Calculated properties

We ran DFT (PBEsol) on a neutral phosphorus vacancy defect (site 5 of 7) in Al3Ga2In2P7 (R3m) (42-atom supercell) and found that its calculated largest eigenvalue gap in the neighborhood of the Fermi level is 0.471 eV and its calculated gap between the highest occupied and lowest unoccupied levels is 0.000 eV.
When silicon-site phosphorus (site 2 of 5) in CGe6Si5 (Pm) (substituted fraction x = 1/10) is calculated with GFN1-xTB (tight binding), the density of states within about 0.4 eV of the Fermi energy is 0.170 states/eV per atom.
We ran DFT (PBEsol) on a neutral Se-on-S antisite (site 1 of 4) in Sn4S6SeTe (Cm) (24-atom cell) and found that its calculated gap between the highest occupied and lowest unoccupied levels is 0.123 eV.
We ran DFT-LDA on the Cu2Si2U (100) surface (I4/mmm) (film 3.9 angstroms in thickness) and found that its workfunction is 4.25 eV.
When Ag2BaBi2 (Cmme) is calculated with DFT (PBEsol), the cell parameter along the c axis is 11.97 angstrom.
When a neutral silver vacancy defect in AgCl3Mg (R-3) (40-atom simulation cell, with respect to the elemental phases) is calculated with DFT-LDA (remark: doubtful: it includes the strain energy of another functional's geometry), the E_form is 0.77 eV.
When the AuGaPd2Sc4 (10-10) surface (R-3m) (film 5.4 angstroms in thickness) is calculated with DFT (r2SCAN), the surface energy γ is 1.42 J/m².
When a neutral niobium-on-vanadium antisite defect in NbPV (P31m) (27-atom supercell) is calculated with HSE03, the density of states within about 0.4 eV of the Fermi energy is 0.484 states/eV per atom.